First-principles data

compound	space group	theory	average nearest-neighbor distance at the 4-coordinate Ge site [Å]
MgGeO2	Pm, monoclinic	DFT (PBE)	2.234